Simulation summary

crystal, space group, expt., method, result
Ga2S3, R-3c, "Ga2S3 (Cc): band gap = 3.2 eV, density = 3.75 g/cm³", HSE06 hybrid DFT, calculated minimum vertical gap between the valence and conduction bands 1.79 eV; density ρ 4.33 g/cc; E_hull (compound itself excluded from the hull) 190 meV per atom
Sc4V2O9, P-3c1, -, the RPA on the spins' coupling (on r2SCAN+U's orbitals), RPA energy difference ΔE = E(AFM) − E(FM) -6 meV per magnetic atom
CuAlSeS, I212121, -, r2SCAN meta-GGA, net magnetization 0.00 μB/atom
L10 TiGa(211) surface, -, -, r2SCAN meta-GGA, vacuum work function 4.07 eV
Sr3Al2O6, C2/c, -, r2SCAN meta-GGA, modulus of rigidity (G) 51 GPa; Young's modulus of elasticity 119 GPa
Hg4SeS3, Pmn21, -, r2SCAN+rVV10, density ρ 7.68 g/cc; E_hull (compound itself excluded from the hull) 42 meV per atom; atomization energy per atom 2.07 eV/atom; DOS at the Fermi level 0.00 per eV per atom
orthorhombic I, -, -, r2SCAN+rVV10, net magnetization 0.00 μB/atom
Sr3Zr2O7, I4/mmm, -, HSE06 hybrid DFT, calculated band gap Eg 4.76 eV
Ba3Mn2RuO9, C2/m, -, r2SCAN+U, bulk modulus B0 107 GPa
MgZnS2, Pna21, -, r2SCAN meta-GGA, ΔHf -1.31 eV/atom
Ba3MnN3, P63/m, -, r2SCAN meta-GGA, net magnetization 0.00 μB/atom
anti-Ruddlesden-Popper Ca4Sb2O, I4/mmm, -, G₀W₀@r2SCAN (with r2SCAN's spin-orbit coupling added), calculated lowest direct G₀W₀ quasiparticle gap including SOC 2.22 eV; calculated offset of the smallest direct gap above the band gap in G0W0 with SOC 0.24 eV